## elementary step RhH(PF3)2* → Rh(PF3)2* + H* on the Si-terminated (011) surface of MnP-type RhSi (axes b < a < c)
rev-vdW-DF2 results
remark: this method puts whole depositions too far uphill
reaction energy (each species adsorbed separately): -0.14 eV

## SiOCH, modeled as methylated amorphous SiO2 with 2.8 Si-CH3 and 1.4 OH per nm², N,N-dimethylaniline adsorbed, in-plane cell area 1.45 nm²
r2SCAN+rVV10 results
remark: one patch of a glass that a learned potential made; the slab may have a lower form
shortest distance from the molecule's N to the surface's H: 1.85 Å
net Bader charge of the adsorbed molecule: 0.07 e

## dissociative electron attachment to gas-phase GeCl(NH2) forming NH2⁻ and GeCl
r2SCAN-D4//ωB97X-D3(BJ) results
remark: not checked against measurements
thermochemical threshold energy at 0 K: 3.11 eV

## gaseous TaF4(NCO), name: tetrafluoro(isocyanato)tantalum
ωB97X-D3(BJ) results
zero-point energy: 0.609 eV
lowest harmonic wavenumber: 11 cm-1
highest harmonic wavenumber: 2374 cm-1

## ZnInGaO4 (R3m), Li_{i} defect, ordered approximant, net defect charge +1 e
r²SCAN results
distance from Li to O (the 3 nearest O): 1.99 Å
stretching force constant between Li and O (the 3 nearest O): 1.1 eV/Å²
distance from Li to Zn (the 3 nearest Zn): 2.40 Å
stretching force constant between Li and Zn (the 3 nearest Zn): 2.9 eV/Å²
distance from Li to O (the 4th to 6th nearest O): 2.50 Å
stretching force constant between Li and O (the 4th to 6th nearest O): -1.0 eV/Å²

## monoclinic HfO2, C_{O}-N_{O}, charge 0, spin 1/2, on the O site with 4 Hf at a mean 2.20 Å and the O site with 3 Hf at a mean 2.08 Å, about C1 symmetry, nucleus: Hf with 6 O at 2.07 to 2.19 Å and 1 N at 2.35 Å, 2.99 Å from the atom with the most spin
r2SCAN on HSE06 geometries results
remark: this charge is never the stable one; the isotropic part lacks core polarization
isotropic ¹⁷⁷Hf hyperfine coupling a: 36.6 MHz
axial ¹⁷⁷Hf hyperfine coupling b (A∥ = a + 2b): 3.21 MHz

## 8-formula-unit anatase TiO2 supercell with 1 Hf substituted for Ti, (101) film at +2% biaxial strain, space group P1, the ideal anatase cell's axes, single domain at 0 K and fixed strain
r2SCAN+rVV10 with PBEsol's Born charges and ε∞ results
remark: this method missed its lab check; the cell is polar, so this may be a frozen ferroelectric's response
permittivity between fields of ±1 MV/cm (normal to the film): 51.0
polarization induced by 1 MV/cm (normal to the film, in the stiffer sense): 4.35 μC/cm²
energy density stored at 1 MV/cm (normal to the film, in the stiffer sense): 2.14 J/cm³

## pristine (100) facet of Cu, ordered monolayer of the alkyne C14H26 (R-C≡CH → RCC* + ½ H2, R = dodecyl), 4.51 × 10¹⁴ molecules/cm², 2 per cell
rev-vdW-DF2 results
remark: not checked against measurements
reaction energy per molecule (from the uncoated surface and the gas, negative if favourable): -1.96 eV
reaction energy per area (from the uncoated surface and the gas, negative if favourable): -8.8 eV/nm²
work function of the uncoated surface: 4.81 eV

## interstitial H near the interface of amorphous Al2O3 on amorphous InGaZn4O7, 3.9 Å into the amorphous InGaZn4O7 from interface 2, bonded to 1 O at charge +1, bonded to 1 In + 1 Zn at charge -1, Fermi level at the VBM of amorphous InGaZn4O7, against H2 molecules
r²SCAN results
remark: one site in one model; its depth differs with its charge; not checked against measurements
formation energy (charge -1): 2.60 eV

## the gas-phase ion-pair formation e⁻ + GaMeF2 → GaF2⁻ + CH3⁺ + e⁻
CCSD(T)//ωB97X-D3(BJ) results
remark: not checked against measurements
thermochemical threshold energy at 0 K: 10.28 eV

## Ge–Si bond cleavage in Ge(OH)3-SiH3 (a cluster model of SiGe) by HF in aqueous solution, extra explicit waters: 3, etchant: 1 M, mechanism: associative
ωB97M-V/SMD//B3LYP-D4 results
remark: this method missed its lab check
electronic energy of the product complex relative to the separated reactants: -65.3 kJ/mol

## R-type H-MoTe2 homobilayer undergoing interlayer translation from AbA BcB to AbA CaC registry, strain: -2% biaxial, stacking order: bottom → top, anions: uppercase
r2SCAN+rVV10 results
remark: not checked against measurements
peak interlayer shear stress: 400 MPa
2D elastic constant C11 of one layer: 105.5 N/m
2D elastic constant C12 of one layer: 22.3 N/m